| Crystal | Case | Method | Remark | Core-level O 1s binding energy (from the vacuum level of the adsorbate-free surface, calibrated to one measured line) [eV] | Core-level O 1s binding-energy shift (relative to the substrate's own line) [eV] |
|---|---|---|---|---|---|
| (101) surface of α-cristobalite SiO2 with a single-silanol density of 4.9 nm⁻² | surface O atom (bonded to H and Si, and to Hf of the adsorbate; donating an H bond to O; 0.1 Å below the adsorbate-free surface's top heavy atom) beside intact adsorbed HfBr4, θ = 0.61 nm⁻² | HSE06 ΔSCF on r2SCAN+rVV10 geometries | its lab check passed, but had no case like this | 539.36 | 1.41 |